DFT results

* Re deposited on InGaP2(001): r2SCAN with HSE06 band edges (remark: this method failed a lab check: a barrier's change between two contacts on one III–V crystal; this method failed a lab check: a barrier's change between two nitrides or other such compounds on Si or Ge) electron injection barrier 0.668 eV, hole injection barrier 1.07 eV
* NaAlF4(010) with a Pt(100) overlayer: r2SCAN+rVV10 closest atomic contact across the interface 2.85 angstrom, interface dipole (ID) 0.874 eV
* tetragonal HfO2(100)/Zn2SnO4(100) [spinel (110)] heterojunction: r2SCAN+rVV10 with HSE06 band edges valence band step from Zn2SnO4 to HfO2 -0.861 eV, conduction band step from Zn2SnO4 to HfO2 2.63 eV
* Sn(101)/WSe2 monolayer junction: r2SCAN+rVV10 with HSE06 band edges (remark: this method failed a lab check: a barrier's change between two contacts, against spectra) electron injection barrier 0.940 eV, hole injection barrier 0.809 eV
* ZnTe(110)/CuInS2(101) heterojunction: r2SCAN+rVV10 with HSE06 band edges valence band step from CuInS2 to ZnTe 0.262 eV, conduction band step from CuInS2 to ZnTe 1.11 eV
* TmN(100)/rhombohedral Al2O3(0001) heterojunction: r2SCAN+rVV10 with HSE06 band edges (remark: 4f levels left out) valence band step from Al2O3 to TmN 3.80 eV, conduction band step from Al2O3 to TmN -3.46 eV
* Er2MgGa2 (P4/mbm): r2SCAN meta-GGA D_calc 7.37 g cm⁻³, decomposition energy ΔEd (compound minus competing phases) 11 meV atom⁻¹, electronic density of states at the Fermi level N(EF) 0.56 per eV per atom
* TiAl(001) on top of ErNiSb(100): r2SCAN+rVV10 with HSE06 band edges (remark: this method failed a lab check: a barrier's change between two metals on one substrate; 4f levels left out) electron injection barrier 0.218 eV, hole injection barrier 0.179 eV